Computed values

| Formula | Space group | Case | Functional | Remark | Result | expt. |
|---|---|---|---|---|---|---|
| Co$_{3}$IrRu (010) surface | Imm2 | 5.3 Å film | r2SCAN | doubtful | work function 4.71 eV | - |
| tungsten dioxide (110) surface | Fm-3m | 3.5 Å film | HSE06 | - | work function 4.32 eV | WO2 (P21/c): work function = 4.95 eV |
| Ni$_{2}$Pt$_{4}$Fe$_{3}$ | C2/m | - | PBEsol | - | cell volume per atom 13.0 A^3/atom | - |
| Pt4Ni3Pd3Cu2 | I4/mmm | - | PBEsol | - | mass density 14.63 g cm⁻³; ⟨d$_{NN}$⟩ 2.605 Å; cell length a 3.799 Å; length of lattice vector c 22.06 Å; mean Pd–neighbor distance (12 nearest neighbors) 2.659 Å; mean Ni–neighbor distance (12 nearest neighbors) 2.658 Å | - |
| ZnBa$_{2}$O$_{3}$ | C2/c | Cs atom occupying a Ba lattice site (site 1 of 2), 1 in 8 | HSE06 | doubtful: it includes the strain energy of another functional's geometry | substitutional energy 4.95 eV | - |
| Mn2Ni3Si | P63/mmc | Ge substituting for Si, 1 in 6 | HISS | - | N(E) within ~0.4 eV of E$_{F}$ 0.285 states/eV per atom; DOS spin polarization near E$_{F}$ 6.97 %; net μ$_{spin}$ per cell 55.98 μ_B; maximum local spin moment 4.251 μ_B | - |
| Pt$_{6}$MnTi$_{5}$ | Immm | - | r2SCAN+rVV10 | doubtful: it includes the strain energy of another functional's geometry | heat of formation -0.93 eV/atom | - |
| W$_{2}$TaS$_{4}$Se$_{2}$ | - | Sb atom occupying a Ta lattice site in a sheet, 1 in 5 | optB86b-vdW | doubtful | work function 5.32 eV | - |
| VBaF$_{6}$ (11-20) surface | R-3 | 3.7 Å film | r2SCAN | - | theoretical band gap E$_{g}$ 0.87 eV | - |
| Li3PS4 | Pmn21 | - | r2SCAN+rVV10 | - | theoretical largest E$_{g}$ near the Fermi energy 3.146 eV; theoretical electronic gap between occupied and empty levels 3.146 eV | - |
| GaTa$_{4}$C$_{3}$ | P6$_{3}$/mmc | - | PBEsol | - | bulk modulus B 255 GPa | - |
| TiMoVO6 | P42nm | (100) surface, 4.7 Å film | r2SCAN | - | surface energy σ 1.10 J m-2 | - |
| V3W2Al | P4/mmm | - | PBEsol | - | theoretical band gap E$_{g}$ 0.00 eV | - |
| ordered Rb$_{0.5}$Cs$_{0.5}$Au$_{2}$As | F222 | - | r2SCAN | doubtful | optical constant n at 589 nm 2.867 | - |
| PdFeP (100) surface | P4/nmm | 10.8 Å film | r2SCAN | - | N(E) within ~0.2 eV of E$_{F}$ 0.516 states/eV per atom; DOS spin polarization near E$_{F}$ -41.01 %; maximum local spin moment 2.453 μ_B | - |
| WMn2Ga | Fm-3m | (110) surface, 8.3 Å film | mBEEF | doubtful: it includes the strain energy of another functional's geometry | surface energy σ 1.70 J m-2 | - |